r2SCAN meta-GGA gives Pr3AsO6 [#9] a volume of 16.3 Å³ per atom.

r2SCAN meta-GGA gives Au2GaGe3As [#42] a volume of 21.4 Å³ per atom.

r2SCAN+rVV10 gives Sr3Bi8ZnO24 [#162] a volume of 14.9 Å³ per atom.

r2SCAN meta-GGA predicts that BaSc6Ir6Al2Sb2 [#115] has a volume of 19.8 Å³ per atom.